crystal & symmetry & theory & result \\
\hline
CuMnTe3 & P-1 & r2SCAN meta-GGA & per-atom electron population of the occupied Te(5p) states 4.5; DOS-weighted average of E − EF over occupied Te 5p states -2.95 eV \\
Ca2InSi & P21/m & r2SCAN meta-GGA & per-atom electron population of the occupied In(5s) states 1.4; DOS-weighted average of E − EF over occupied In 5s states -5.30 eV; per-atom electron population of the occupied In(5p) states 2.9; DOS-weighted average of E − EF over occupied In 5p states -1.69 eV; per-atom electron population of the occupied Si(3p) states 3.7; DOS-weighted average of E − EF over occupied Si 3p states -1.88 eV \\
Sr2Pd6AsTe & Pmmn & r2SCAN meta-GGA & per-atom electron population of the occupied Te(5s) states 1.7; DOS-weighted average of E − EF over occupied Te 5s states -13.00 eV; per-atom electron population of the occupied Te(5p) states 4.4; DOS-weighted average of E − EF over occupied Te 5p states -4.62 eV \\
Sr2Pt3Al5 & Ibam & r2SCAN meta-GGA & per-atom electron population of the occupied Pt(5d) states 9.1; DOS-weighted average of E − EF over occupied Pt 5d states -3.78 eV; per-atom electron population of the occupied Al(3p) states 2.3; DOS-weighted average of E − EF over occupied Al 3p states -3.04 eV \\
Sr3Pd2Au9 & Immm & r2SCAN meta-GGA & per-atom electron population of the occupied Pd(4d) states 9.6; DOS-weighted average of E − EF over occupied Pd 4d states -2.23 eV; per-atom electron population of the occupied Au(5d) states 9.8; DOS-weighted average of E − EF over occupied Au 5d states -4.24 eV \\
CoNi2Rh9 & P4/mmm & r2SCAN meta-GGA & per-atom electron population of the occupied Co(3d) states 7.5; DOS-weighted average of E − EF over occupied Co 3d states -3.00 eV; per-atom electron population of the occupied Ni(3d) states 8.7; DOS-weighted average of E − EF over occupied Ni 3d states -2.21 eV; per-atom electron population of the occupied Rh(4d) states 8.2; DOS-weighted average of E − EF over occupied Rh 4d states -3.01 eV \\
VPt3 & Pm-3m & r2SCAN meta-GGA & per-atom electron population of the occupied V(3d) states 3.7; DOS-weighted average of E − EF over occupied V 3d states -2.17 eV; per-atom electron population of the occupied Pt(5d) states 8.9; DOS-weighted average of E − EF over occupied Pt 5d states -3.89 eV \\
RbAuSeS2 & C2/c & r2SCAN+rVV10 & per-atom electron population of the occupied S(3p) states 4.6; centre of gravity of the occupied S 3p states with respect to the top of the valence band -2.86 eV \\
C4H16Ga2MnN4S4 & C2/c & r2SCAN+rVV10 & per-atom electron population of the occupied S(3p) states 4.7; centre of gravity of the occupied S 3p states with respect to the top of the valence band -2.71 eV \\
sudovikovite (PtSe2) & - & r2SCAN+rVV10 & per-atom electron population of the occupied Pt(5d) states 8.4; DOS-weighted average of E − EF over occupied Pt 5d states -4.60 eV; per-atom electron population of the occupied Se(4p) states 4.3; DOS-weighted average of E − EF over occupied Se 4p states -4.10 eV \\
LaCuW2O8 & P-1 & r2SCAN meta-GGA & per-atom electron population of the occupied W(5d) states 3.1; centre of gravity of the occupied W 5d states with respect to the top of the valence band -6.14 eV; per-atom electron population of the occupied O(2p) states 4.8; centre of gravity of the occupied O 2p states with respect to the top of the valence band -4.55 eV \\
Mn2WGa & Fm-3m & r2SCAN meta-GGA & per-atom electron population of the occupied Ga(4p) states 2.8; DOS-weighted average of E − EF over occupied Ga 4p states -3.80 eV \\
C6H14CuN2O6 & P21 & r2SCAN+rVV10 & per-atom electron population of the occupied N(2p) states 3.8; centre of gravity of the occupied N 2p states with respect to the top of the valence band -5.26 eV; per-atom electron population of the occupied H(1s) states 0.5; centre of gravity of the occupied H 1s states with respect to the top of the valence band -6.29 eV; per-atom electron population of the occupied Cu(3d) states 9.3; centre of gravity of the occupied Cu 3d states with respect to the top of the valence band -2.22 eV \\
LaGaAl2 & Ama2 & r2SCAN meta-GGA & per-atom electron population of the occupied Ga(4p) states 2.1; DOS-weighted average of E − EF over occupied Ga 4p states -2.96 eV; per-atom electron population of the occupied Al(3p) states 2.0; DOS-weighted average of E − EF over occupied Al 3p states -3.00 eV \\
YScRhZn & F-43m & r2SCAN meta-GGA & per-atom electron population of the occupied Y(4d) states 2.4; DOS-weighted average of E − EF over occupied Y 4d states -2.18 eV; per-atom electron population of the occupied Sc(3d) states 1.8; DOS-weighted average of E − EF over occupied Sc 3d states -1.86 eV; per-atom electron population of the occupied Rh(4d) states 8.4; DOS-weighted average of E − EF over occupied Rh 4d states -2.49 eV \\
MnFe2Pt & I4/mmm & r2SCAN meta-GGA & per-atom electron population of the occupied Mn(3d) states 5.5; DOS-weighted average of E − EF over occupied Mn 3d states -3.64 eV; per-atom electron population of the occupied Fe(3d) states 6.6; DOS-weighted average of E − EF over occupied Fe 3d states -3.13 eV; per-atom electron population of the occupied Pt(5d) states 9.0; DOS-weighted average of E − EF over occupied Pt 5d states -4.32 eV \\